Computed values

Formula & Symmetry & Case & Method & Remark & Result \\
\hline
hydroxylated wurtzite ZnO(0001) surface with 5.6 OH per nm² in bridge sites & - & surface Zn atom (bonded to 3 O, and to C of the adsorbate; 1.1 Å below the adsorbate-free surface's top heavy atom) beside intact adsorbed CO, adsorbate coverage of 0.92 per nm² & r2SCAN on r2SCAN+rVV10 geometries & the slab has an unscreened polarization field; a bond of the surface opens & Bader charge of Zn (ground state) 1.11 e; Bader charge of Zn (with the core hole, counting its charge) 1.64 e \\
ZrSi2 & Cmcm & Zn migration by the interstitial mechanism, axes c < a < b & r2SCAN meta-GGA & - & Bader charge of Zn (in the lowest state) -0.40 e; magnetic moment of Zn (in the lowest state) 0 μB; relaxation volume (in the lowest state) 15.4 Å³; shortest Zn-Si distance (in the lowest state) 2.31 Å; shortest Zn-Zr distance (in the lowest state) 2.90 Å \\